Calculated properties

At the optB88-vdW//rev-vdW-DF2 level, the reaction Si(CH3)2(N(CH3)2)* → Si(CH3)(N(CH3)2)* + CH3* on Mo(110) (remark: not checked against measurements) shows a surface reaction energy ΔE, each adsorbate in its own cell of -0.31 eV.

At the r2SCAN+rVV10//rev-vdW-DF2 level, the elementary step cyclo[CCH₂CH₂CHCHCH₂CH₂CH]* → cyclo[CCCH₂CH₂CHCHCH₂CH₂]* + H* on the Ru(0001) surface (remark: not checked against measurements) shows a surface reaction energy ΔE, each adsorbate in its own cell of -0.59 eV.